Simulation summary

rev-vdW-DF2 run on reaction SiH3CH3* → SiH2CH3* + H* on Si-terminated NbSi2(10-12) precovered with 3.9 N(CH3)2 per nm², 1.53 nm² of surface per periodic cell (remark: this method missed its lab check on clean surfaces' barriers; the surface itself rearranges; the layer rearranges into a higher form than its reference, and a lower one may exist) finished: reverse reaction barrier with respect to separately adsorbed products = 0.95 eV
r2SCAN+rVV10//rev-vdW-DF2 run on the reaction SiH2I2* → SiH2I* + I* on Ni-terminated δ-Ni2Si(100) (axes b < a < c) precovered with 5.7 CO per nm², 1.05 nm² cell (remark: the same calculation in rev-vdW-DF2 missed its lab check on clean surfaces' barriers; the layer rearranges into a higher form than its reference, and a lower one may exist) finished: reverse reaction barrier with respect to separately adsorbed products = 1.20 eV, transition-state energy referenced to the vapor-phase reactant = -1.38 eV, change in transition-state energy from the clean surface, with both energies relative to the gas = 1.14 eV
rev-vdW-DF2 run on reaction Si3H8* → SiH3SiH2* + SiH3* on Si-terminated IrSi(011) (axes b < a < c) precovered with 4.4 PF3 per nm², 1.57 nm² of surface per periodic cell (remark: this method missed its lab check on clean surfaces' barriers; the surface itself rearranges; a bond is so stretched that an adsorbate may be little more than its pieces; an adsorbed state may be short-lived; further bonds break past the saddle) finished: reverse reaction barrier with respect to separately adsorbed products = 2.52 eV
r2SCAN+rVV10//rev-vdW-DF2 run on the reaction Si2H6* → SiH3SiH2* + H* on Mo(321) precovered with 7.2 Cl per nm², 1.11 nm² cell (remark: the same calculation in rev-vdW-DF2 missed its lab check on clean surfaces' barriers; the layer rearranges into a higher form than its reference, and a lower one may exist; an adsorbate has partly split; an adsorbed state may be short-lived) finished: reverse reaction barrier with respect to separately adsorbed products = 1.77 eV
rev-vdW-DF2 run on SiHCl3(ads) → SiHCl2(ads) + Cl(ads) on Mo3Si(110) (Si termination, I precoverage 5.9 nm⁻²), 1.35 nm² of surface per periodic cell (remark: this method missed its lab check on clean surfaces' barriers; an adsorbed state may be short-lived; the layer rearranges into a higher form than its reference, and a lower one may exist; only an estimate, as no saddle converged) finished: reverse reaction barrier with respect to separately adsorbed products = 0.34 eV
rev-vdW-DF2 run on dissociation of adsorbed CoH(PF3)4 into adsorbed Co(PF3)4 and H on Co/Si-terminated CoSi(100) with 5.1 preadsorbed P atoms per nm², 1.56 nm² of surface per periodic cell (remark: this method missed its lab check on clean surfaces' barriers; the surface itself rearranges) finished: reverse reaction barrier with respect to separately adsorbed products = 0.51 eV
rev-vdW-DF2 run on surface reaction NH3(ads) + F(ads) → NH2(ads) + HF(ads) on Ru(0001) bearing 11.8 preadsorbed F per nm², 1.02 nm² of surface per periodic cell (remark: this method missed its lab check on clean surfaces' barriers; an adsorbed state may be short-lived) finished: reverse reaction barrier with respect to separately adsorbed products = 1.06 eV
optB88-vdW//rev-vdW-DF2 run on H transfer to the surface (SiH3CH3* → SiH2CH3* + H*) on the Si-terminated (112) slab of tetragonal MoSi2 with a preadsorbed I layer of 5.6 atoms nm⁻², 1.24 nm² of surface per periodic cell (remark: the same calculation in rev-vdW-DF2 missed its lab check on clean surfaces' barriers; the layer rearranges into a higher form than its reference, and a lower one may exist; the surface itself rearranges; the barrier may be far too high, as the path may not begin at the reactant's lowest pose; the search may have missed a lower arrangement of the layer) finished: reverse reaction barrier with respect to separately adsorbed products = 0.83 eV
r2SCAN+rVV10//rev-vdW-DF2 run on surface reaction SiH2I2* → SiH2I* + I* on the (110) face of CsCl-type RuSi with mixed Ru–Si termination and 6.2 preadsorbed CO per nm², 0.97 nm² of surface per periodic cell (remark: the same calculation in rev-vdW-DF2 missed its lab check on clean surfaces' barriers; the saddle has no imaginary mode on a rigid slab) finished: reverse reaction barrier with respect to separately adsorbed products = 2.38 eV, transition-state energy referenced to the vapor-phase reactant = -0.05 eV
RPBE//rev-vdW-DF2 run on reaction Ni(dmap)2* → Ni(dmap)* + dmap* on Ni/Si-terminated NiSi(111) precovered with 10.4 O per nm², 1.54 nm² cell, dmap: 1-dimethylamino-2-propoxide (remark: the surface itself rearranges; the layer rearranges into a lower form than its reference; the layer has a lower arrangement that the search missed; the barrier may be far too high, as the path may not begin at the reactant's lowest pose; counts from the reactant's rearranged layer; the top may be too high, as its layer is in a higher form than the reactant's; may include a further rebuilding of the surface; a lower path may have been missed) finished: reverse reaction barrier with respect to separately adsorbed products = 4.63 eV
rev-vdW-DF2 run on SiH2I2(ads) → SiH2I(ads) + I(ads) on TaSi2(10-12) (Si termination, Cl precoverage 9.2 nm⁻²), 1.53 nm² of surface per periodic cell (remark: this method missed its lab check on clean surfaces' barriers; the surface itself rearranges; the layer rearranges into a higher form than its reference, and a lower one may exist; the layer has a lower arrangement that the search missed; the barrier may be too high, as the path starts above the reactants' lowest state; counts from the reactant's rearranged layer; the top may be too high, as its layer is in a higher form than the reactant's; may include a further rebuilding of the surface; the layer is metastable; DFT didn't follow the whole path) finished: reverse reaction barrier with respect to separately adsorbed products = 1.43 eV
rev-vdW-DF2 run on N2H4* → 2 NH2* on F-precovered Rh(111) (11.9 F/nm²), 1.01 nm² of surface per periodic cell (remark: this method missed its lab check on clean surfaces' barriers; the layer rearranges into a higher form than its reference, and a lower one may exist) finished: reverse reaction barrier with respect to separately adsorbed products = 1.43 eV